{"formula": "cubic NaTl2RhF6", "sg": "Fm-3m", "xc": "HSE06", "calculated min. direct gap [eV]": 3.99}
{"formula": "tetragonal ErFe2B2", "sg": "I4/mmm", "xc": "PBE", "G [GPa]": 88, "E [GPa]": 214}
{"formula": "tetragonal NaAlGe2As4", "sg": "I-4", "xc": "r2SCAN", "ρ [g/cm^3]": 4.18, "E_hull (compound itself excluded from the hull) [meV atom⁻¹]": 159, "cohesive energy per atom [eV/atom]": 3.16}
{"formula": "tetragonal KLiMnS2", "sg": "I-4m2", "xc": "r2SCAN", "E_form [eV/atom]": -1.39}
{"formula": "triclinic MoRe2Se4", "sg": "P-1", "xc": "r2SCAN+rVV10", "magnetic moment per atom [μB per atom]": 0.00}
{"formula": "rhombohedral K3(CO3)F", "sg": "R-3c", "xc": "PBE", "E_form [eV/atom]": -2.00}
{"formula": "Sr3Os2Tc2O12", "sg": "R32", "case": "transition: Néel", "xc": "r2SCAN linear response, mean field", "mean-field T_N from linear-response exchange constants [K]": 1143}
{"formula": "orthorhombic cobalt oxide hydroxide", "sg": "P212121", "xc": "HSE06", "calculated min. direct gap [eV]": 3.39}
{"formula": "hexagonal Zn2FeInO5", "sg": "P63/mmc", "xc": "r2SCAN+U", "energy gain of the lowest magnetic state found (collinear or noncollinear) over the trial's own order [meV per magnetic atom]": 15.3, "energy gain of noncollinear order at fixed geometry [meV per magnetic atom]": 18.6, "spin-spin angle θij of the nearest noncollinear pair [°]": 120, "E(lowest collinear) − E(noncollinear) [meV per magnetic atom]": 15.3, "noncoplanar stabilization energy relative to the most stable coplanar or collinear spin configuration [meV per magnetic atom]": 0.0, "EFM − E_min (minimum over collinear and non-collinear orders) [meV per magnetic atom]": 220}
{"formula": "Ba2PtAlSi2", "sg": "P-6m2", "xc": "r2SCAN", "magnetic moment per atom [μB per atom]": 0.00}
{"formula": "CsYS4", "sg": "P4/nbm", "xc": "r2SCAN+rVV10", "calculated energy gap [eV]": 1.36}
{"formula": "tetragonal KZn2As2", "sg": "I4/mmm", "xc": "r2SCAN+rVV10", "E_form [eV/atom]": -0.42}
{"formula": "Rb2NaFeF6", "sg": "Fm-3m", "xc": "PBE", "largest local moment [Bohr magnetons]": 3.92, "μ_0M_s [T]": 0.00, "energy of the lowest non-ferromagnetic order relative to the ferromagnetic state [meV per magnetic atom]": -2}
{"formula": "tetragonal Sr2MnIrO6", "sg": "I4/m", "xc": "r2SCAN+U", "ρ [g/cm^3]": 7.08, "N(EF) [per eV per atom]": 0.392}
{"formula": "NbFeGe", "sg": "P-62m", "xc": "PBE", "magnetic moment per atom [μB per atom]": 0.00}
{"formula": "orthorhombic CsBi2CuS4", "sg": "Cmc21", "xc": "r2SCAN+rVV10", "ρ [g/cm^3]": 5.96, "E_hull (compound itself excluded from the hull) [meV atom⁻¹]": 1, "cohesive energy per atom [eV/atom]": 3.46}
{"formula": "hexagonal CaNi3In2", "sg": "P6/mmm", "case": "compare: mixture", "xc": "RPBE against the same mixture", "RPBE reaction energy for formation from the competing phases [meV atom⁻¹]": -1}
{"formula": "tetragonal Ag2HgSnTe4", "sg": "I-4", "xc": "r2SCAN+rVV10", "calculated energy gap [eV]": 0.07}
{"formula": "monoclinic Na2BiAuO4", "sg": "C2/m", "xc": "r2SCAN", "G [GPa]": 24, "E [GPa]": 63}
{"formula": "triclinic Na4GeO3(O2)", "sg": "P-1", "xc": "r2SCAN", "ρ [g/cm^3]": 2.98, "cohesive energy per atom [eV/atom]": 3.84}
{"formula": "orthorhombic Sr4BiBr5", "sg": "Immm", "xc": "r2SCAN+rVV10", "ρ [g/cm^3]": 4.41, "E_hull (compound itself excluded from the hull) [meV atom⁻¹]": 45, "cohesive energy per atom [eV/atom]": 3.85}
{"formula": "CrMn2AlB4", "sg": "Pmmm", "xc": "PBEsol", "largest local moment [Bohr magnetons]": 0.86, "μ_0M_s [T]": 0.00, "magnitude of the spin polarization at the Fermi level [%]": 0.0, "energy of the lowest non-ferromagnetic order relative to the ferromagnetic state [meV per magnetic atom]": -25}
{"formula": "cubic Sc3PS3", "sg": "Pm-3m", "xc": "HSE06", "calculated min. direct gap [eV]": 0.48}
{"formula": "rhombohedral CrVF6", "sg": "R-3", "xc": "r2SCAN", "ρ [g/cm^3]": 3.77, "cohesive energy per atom [eV/atom]": 4.87}